Calculated properties

formula	symmetry	case	theory	remark	result
W2AlGaSe8	Cm	-	LDA	-	mean atomic volume 20 A^3/atom
Sn2CaO4	Imma, #74	substitutional Sb impurity at the Sn site (6-fold site), 1 out of 8	SCAN+rVV10	doubtful: it includes the strain energy of another functional's geometry	substitution energy 1.9 eV
CaSrSSe	R3m, #160	neutral Se-site vacancy, vs. pure elements, 28 atoms/cell	LDA	doubtful: it includes the strain energy of another functional's geometry	ΔEf 4.8 eV
Au7Ni	Fm-3m, #225	neutral Au-site vacancy (next to 12 Au), supercell of 32 atoms	rMS-RPBEl	doubtful: the average over energy may be far from the value at the Fermi level itself, and can even change the other way	near-Fermi-level density of states (DOS, window half-width ≈ 0.4 eV) 0.582 states/eV per atom
BeGeN2(100)	Pna21, #33	10.3 Å thin film	PBEsol	-	surface energy σ 2.1 J/m^2
Fe2EuBaO5	P4/mmm, #123	neutral Fe-site vacancy, supercell of 36 atoms	HSE06	not the ground state	total magnetic moment per cell 54 μB; maximum spin magnetic moment on a single atom 5.988 μB
Al2InNAs2(11-20)	P3m1, #156	9.6 Å thin film	PBEsol	-	valence band maximum below the vacuum level 5.2 eV
BaCaSn	-	(001) film, about 10 Å thick	PBEsol	-	CBM depth below vacuum 2.1 eV
Cu4Pt5Mo(101)	P4/mmm, #123	8.2 Å thin film	optPBE-vdW	-	near-Fermi-level density of states (DOS, window half-width ≈ 0.2 eV) 0.805 states/eV per atom
Zr2WTi2C5	R3m	Hf substituting for Zr (site 1 of 2), 1 in 8	PBEsol	-	substitution energy -0.2 eV
TiCo6Al5	Cmmm	(010) surface, 6.0 Å film	LDA	doubtful: it includes the strain energy of another functional's geometry	surface energy σ 2.5 J/m^2
Zn2PbSrO2S2	P3m1, #156	2D slab, 1L	HSE06	doubtful	valence band maximum below the vacuum level 7.6 eV
Zn3CdS3Se(010)	Cm, #8	7.8 Å thin film	N12-SX	-	computed minimum vertical band gap 3.431 eV
L21 AlRu2Nb	-	substitutional Sb impurity at the Ru site, Sb doping level: 12.5%	SG4	-	near-Fermi-level density of states (DOS, window half-width ≈ 0.4 eV) 0.667 states/eV per atom
2H-ScCuO2	P63/mmc	Ir substituting for Cu, 1 in 8	r²SCAN	doubtful: differences from other cells or methods may come from unequal k-meshes, smearings or other settings	maximum spin magnetic moment on a single atom 1.153 μB
Zr3VN4	Pm-3m	-	r²SCAN	not the ground state	near-Fermi-level density of states (DOS, window half-width ≈ 0.4 eV) 0.301 states/eV per atom; spin polarization P close to the Fermi level 20.48 %; maximum spin magnetic moment on a single atom 2.221 μB; formation energy referenced to the Fm-3m phases of ZrN and VN -14.69 meV per atom